We ran r2SCAN+rVV10 on one HCl molecule in Si₂₈B₆P₄O₇₅ glass (a borophosphosilicate with Si, B and P in the atomic proportions 14:3:2) (at one cell's lowest site, centred 2.67 Å from the nearest atom of the undisturbed glass, closest contact H to O 1.48 Å, at rest) (remark: the glass is a bond-switching model; for the intact gas, which may also react with the glass) and found that its QTAIM charge of the molecule is -0.05 e, its bond length of the molecule is 1.376 Å, its largest single-atom displacement of the glass network is 0.14 Å and its glass strain energy is 0.13 eV.
When one triplet O2 molecule in vitreous Al₂SiO₅ (at one cell's lowest site, centred 2.39 Å from the nearest atom of the undisturbed glass, closest contact O to O 2.55 Å, at rest) is calculated with r2SCAN+rVV10 (remark: a learned potential made the glass; the search can miss sites where the gas takes an electron or reacts), the QTAIM charge of the molecule is -0.09 e, the integrated spin density on the molecule divided by the free-molecule value is 0.97, the bond length of the molecule is 1.226 Å, the largest single-atom displacement of the glass network is 0.33 Å and the glass strain energy is 0.17 eV.
When one NO molecule in amorphous Si4O5N2 (at one cell's bottleneck, in a ring of 6 Si, 1 N and 5 O atoms, centred 1.97 Å from the nearest atom of the undisturbed glass, closest contact N to O 2.33 Å, at the transition state) is calculated with r2SCAN+rVV10 (remark: a learned potential made the glass; the search can miss sites where the gas takes an electron or reacts), the QTAIM charge of the molecule is -0.08 e, the integrated spin density on the molecule divided by the free-molecule value is 0.96, the bond length of the molecule is 1.174 Å, the largest single-atom displacement of the glass network is 0.51 Å and the glass strain energy is 0.55 eV.
When one H2 molecule in non-crystalline SiO₂ of normal mass density from a bond-switching simulation (at one cell's lowest site, centred 3.09 Å from the nearest atom of the undisturbed glass, closest contact H to O 2.74 Å, at rest) is calculated with r2SCAN+rVV10 (remark: the glass is a bond-switching model), the QTAIM charge of the molecule is 0.01 e, the bond length of the molecule is 0.746 Å, the largest single-atom displacement of the glass network is 0.04 Å and the glass strain energy is 0.00 eV.
We ran r2SCAN+rVV10 on one HCl molecule in non-crystalline SiO₂ with 1 mol of OH per 6 mol of Si (simulation cell Si₃₆O₇₅H₆) (at one cell's bottleneck, in a ring of 10 Si and 10 O atoms, centred 2.24 Å from the nearest atom of the undisturbed glass, closest contact H to O 2.12 Å, at the transition state) (remark: the glass is a bond-switching model) and found that its QTAIM charge of the molecule is 0.01 e, its bond length of the molecule is 1.292 Å, its largest single-atom displacement of the glass network is 0.74 Å and its glass strain energy is 0.44 eV.
When one CO2 molecule in hydrogenated amorphous silicon carbonitride (a-SiCN:H, 21 at.% H, Si₄₆N₃₂C₂₆H₂₈ cell) (at one cell's lowest site, centred 2.24 Å from the nearest atom of the undisturbed glass, closest contact O to H 2.27 Å, at rest) is calculated with r2SCAN+rVV10 (remark: the glass is a bond-switching model; bonds of the glass change; for the intact gas, which may also react with the glass; counted from a lower form of the glass), the QTAIM charge of the molecule is -0.04 e, the length of the molecule's longest bond is 1.171 Å, the largest single-atom displacement of the glass network is 0.58 Å and the glass strain energy is 0.05 eV.
When one triplet O2 molecule in a-SiOCN containing 11 at.% H (Si₄₀O₄₀N₁₈C₁₀H₁₄ cell) (at one cell's lowest site, centred 3.26 Å from the nearest atom of the undisturbed glass, closest contact O to H 2.99 Å, at rest) is calculated with r2SCAN+rVV10 (remark: the glass is a bond-switching model; the search can miss sites where the gas takes an electron or reacts), the QTAIM charge of the molecule is -0.02 e, the integrated spin density on the molecule divided by the free-molecule value is 0.99, the bond length of the molecule is 1.224 Å, the largest single-atom displacement of the glass network is 0.02 Å and the glass strain energy is 0.00 eV.
We ran r2SCAN+rVV10 on one CH4 molecule in hydrogenated amorphous silicon, with 10% H (modelled as H12Si108) (at one cell's lowest site, centred 2.51 Å from the nearest atom of the undisturbed glass, closest contact H to H 2.25 Å, at rest) (remark: a learned potential made the glass) and found that its QTAIM charge of the molecule is -0.03 e, its length of the molecule's longest bond is 1.093 Å, its largest single-atom displacement of the glass network is 0.23 Å and its glass strain energy is 0.05 eV.
When one H2O molecule in FSG (SiOF) with 7 at.% F (modeled as Si₃₆F₈O₆₈) (at one cell's lowest site, centred 2.64 Å from the nearest atom of the undisturbed glass, closest contact H to O 1.91 Å, at rest) is calculated with r2SCAN+rVV10 (remark: the glass is a bond-switching model), the QTAIM charge of the molecule is 0.00 e, the length of the molecule's longest bond is 0.970 Å, the largest single-atom displacement of the glass network is 0.18 Å and the glass strain energy is 0.09 eV.
When one CH4 molecule in organosilicate glass (SiCOH) with CH3/Si = 2/3 (Si₂₇C₁₈O₄₅H₅₄ model) (at one cell's bottleneck, centred 1.4 Å from the nearest atom of the undisturbed glass, closest contact H to H 2.01 Å, at the transition state) is calculated with r2SCAN+rVV10 (remark: the glass is a bond-switching model; what the saddle joins is unconfirmed; the barrier is only a lower bound for its path; one of the path's saddles is unconfirmed, so the barrier may be too low; a lower path may be missing), the QTAIM charge of the molecule is 0.01 e, the length of the molecule's longest bond is 1.092 Å, the largest single-atom displacement of the glass network is 2.26 Å and the glass strain energy is 0.46 eV.
When one H2O molecule in amorphous SiOₓ with x = 1.75 (modelled as Si40O70) (at one cell's bottleneck, in a ring of 7 Si and 5 O atoms, centred 1.97 Å from the nearest atom of the undisturbed glass, closest contact H to O 2.16 Å, at the transition state) is calculated with r2SCAN+rVV10 (remark: the glass is a bond-switching model), the QTAIM charge of the molecule is 0.01 e, the length of the molecule's longest bond is 0.969 Å, the largest single-atom displacement of the glass network is 0.52 Å and the glass strain energy is 0.45 eV.
We ran r2SCAN+rVV10 on one CO molecule in hydrogenated amorphous carbon (a-C:H, 36 at.% H, C₉₆H₅₄ cell) (at one cell's lowest site, centred 2.67 Å from the nearest atom of the undisturbed glass, closest contact O to H 2.52 Å, at rest) (remark: the glass is a bond-switching model; for the intact gas, which may also react with the glass) and found that its QTAIM charge of the molecule is -0.05 e, its bond length of the molecule is 1.140 Å, its largest single-atom displacement of the glass network is 0.03 Å and its glass strain energy is 0.00 eV.
We ran r2SCAN+rVV10 on one triplet O2 molecule in hydrogenated amorphous silicon carbide (SiC:H) with 42% H (modelled as Si40C44H60) (at one cell's bottleneck, in a ring of 9 Si and 9 C atoms, centred 1.66 Å from the nearest atom of the undisturbed glass, closest contact O to H 1.87 Å, at the transition state) (remark: the glass is a bond-switching model; the search can miss sites where the gas takes an electron or reacts) and found that its QTAIM charge of the molecule is -0.26 e, its integrated spin density on the molecule divided by the free-molecule value is 0.86, its bond length of the molecule is 1.251 Å, its largest single-atom displacement of the glass network is 0.47 Å and its glass strain energy is 0.49 eV.
When one CH4 molecule in phosphosilicate glass with one P to eight Si (modelled as Si32P4O74) (at one cell's lowest site, centred 3.19 Å from the nearest atom of the undisturbed glass, closest contact H to O 2.63 Å, at rest) is calculated with r2SCAN+rVV10 (remark: the glass is a bond-switching model), the QTAIM charge of the molecule is 0.01 e, the length of the molecule's longest bond is 1.093 Å, the largest single-atom displacement of the glass network is 0.03 Å and the glass strain energy is 0.00 eV.
We ran r2SCAN+rVV10 on one H2O molecule in vitreous TiO₂ (at one cell's bottleneck, in a ring of 5 Ti and 5 O atoms, centred 1.6 Å from the nearest atom of the undisturbed glass, closest contact H to O 1.48 Å, at the transition state) (remark: a learned potential made the glass; bonds of the glass change; for the intact gas, which may also react with the glass; a lower path may be missing) and found that its QTAIM charge of the molecule is 0.01 e, its length of the molecule's longest bond is 1.000 Å, its largest single-atom displacement of the glass network is 1.13 Å and its glass strain energy is 2.28 eV.
We ran r2SCAN+rVV10 on one triplet O2 molecule in a-SiBCN containing 8 at.% H (Si₂₈B₂₄N₅₄C₈H₁₀ cell) (at one cell's lowest site, centred 3 Å from the nearest atom of the undisturbed glass, closest contact O to H 2.94 Å, at rest) (remark: the glass is a bond-switching model; bonds of the glass change; the search can miss sites where the gas takes an electron or reacts; counted from a lower form of the glass) and found that its QTAIM charge of the molecule is -0.06 e, its integrated spin density on the molecule divided by the free-molecule value is 0.99, its bond length of the molecule is 1.228 Å, its largest single-atom displacement of the glass network is 0.76 Å and its glass strain energy is 0.00 eV.
When one HCl molecule in Si₃₂C₁₆O₄₈H₃₂ supercell representing OSG (SiCOH) with one CH₂ bridge per three oxygen bridges (at one cell's lowest site, centred 2.61 Å from the nearest atom of the undisturbed glass, closest contact H to O 2.00 Å, at rest) is calculated with r2SCAN+rVV10 (remark: the glass is a bond-switching model), the QTAIM charge of the molecule is -0.01 e, the bond length of the molecule is 1.299 Å, the largest single-atom displacement of the glass network is 0.26 Å and the glass strain energy is 0.04 eV.
When one HF molecule in amorphous Si₄₄N₆₂H₂₆ (a model of SiN:H at 20 at.% H concentration) (at one cell's bottleneck, in a ring of 7 Si and 7 N atoms, centred 0.88 Å from the nearest atom of the undisturbed glass, closest contact H to H 1.09 Å, at the transition state) is calculated with r2SCAN+rVV10 (remark: the glass is a bond-switching model; for the intact gas, which may also react with the glass), the QTAIM charge of the molecule is -0.17 e, the bond length of the molecule is 1.013 Å, the largest single-atom displacement of the glass network is 1.24 Å and the glass strain energy is 1.70 eV.
We ran r2SCAN+rVV10 on one triplet O2 molecule in hydrogenated amorphous silicon carbonitride (a-SiCN:H, 39 at.% H, Si₃₆N₂₂C₂₈H₅₄ cell) (at one cell's bottleneck, in a ring of 12 Si, 5 C and 7 N atoms, centred 1.47 Å from the nearest atom of the undisturbed glass, closest contact O to H 2.00 Å, at the transition state) (remark: the glass is a bond-switching model; the search can miss sites where the gas takes an electron or reacts) and found that its QTAIM charge of the molecule is -0.08 e, its integrated spin density on the molecule divided by the free-molecule value is 0.96, its bond length of the molecule is 1.227 Å, its largest single-atom displacement of the glass network is 1.03 Å and its glass strain energy is 0.55 eV.
When one H2 molecule in vitreous InGaZnO₄ (at one cell's bottleneck, in a ring of 3 Ga, 1 In and 4 O atoms, centred 1.88 Å from the nearest atom of the undisturbed glass, closest contact H to O 1.95 Å, at the transition state) is calculated with r2SCAN+rVV10 (remark: a learned potential made the glass; for the intact gas, which may also react with the glass), the QTAIM charge of the molecule is -0.04 e, the bond length of the molecule is 0.747 Å, the largest single-atom displacement of the glass network is 0.37 Å and the glass strain energy is 0.36 eV.
When one HCl molecule in methyl-terminated OSG (SiCOH) with Me/Si = 1.0 (Si₂₂C₂₂O₃₃H₆₆ cell) (at one cell's lowest site, centred 2.7 Å from the nearest atom of the undisturbed glass, closest contact H to O 1.80 Å, at rest) is calculated with r2SCAN+rVV10 (remark: the glass is a bond-switching model), the QTAIM charge of the molecule is -0.03 e, the bond length of the molecule is 1.311 Å, the largest single-atom displacement of the glass network is 0.24 Å and the glass strain energy is 0.04 eV.
We ran r2SCAN+rVV10 on one H2O molecule in amorphous HfSiO4 (at one cell's bottleneck, in a ring of 2 Hf, 5 Si and 7 O atoms, centred 1.46 Å from the nearest atom of the undisturbed glass, closest contact H to O 1.60 Å, at the transition state) (remark: a learned potential made the glass; for the intact gas, which may also react with the glass; a lower path may be missing) and found that its QTAIM charge of the molecule is -0.02 e, its length of the molecule's longest bond is 0.989 Å, its largest single-atom displacement of the glass network is 1.01 Å and its glass strain energy is 1.51 eV.
When one N2 molecule in vitreous ZrO₂ (at one cell's lowest site, centred 2.01 Å from the nearest atom of the undisturbed glass, closest contact N to Zr 2.41 Å, at rest) is calculated with r2SCAN+rVV10 (remark: a learned potential made the glass; for the intact gas, which may also react with the glass), the QTAIM charge of the molecule is -0.13 e, the bond length of the molecule is 1.115 Å, the largest single-atom displacement of the glass network is 0.52 Å and the glass strain energy is 0.47 eV.